Calculated properties

MnFeZn4 (Immm) | HSE06 | net magnetic moment: 1.11 μB/atom
Ru$_3$NbTa$_2$ (P4/mmm), under an applied pressure of 20 GPa | SCAN | density of states within about 0.2 eV of the Fermi level: 0.696 states/eV per atom
WSe3 (C2/m) | r²SCAN | theoretical band gap: 0.00 eV
Hf4Si2CP (P-3m1) | HSE06 (remark: without LO-TO splitting) | highest zone-center phonon frequency: 529 cm-1
AlGa$_2$PAs$_2$ (Imm2) | PBEsol | hole mass (harmonic mean over directions): 0.184 m_e
PtAgO2 (P2/m) | PBE0 | theoretical smallest direct gap: 2.676 eV
Fe$_3$MnSe$_4$ (P$\bar{4}$2m) | r²SCAN (remark: doubtful) | volume: 22.4 Å³/atom
Ag2ScTlS4 (I-4) | PBEsol | formation energy: -0.61 eV/atom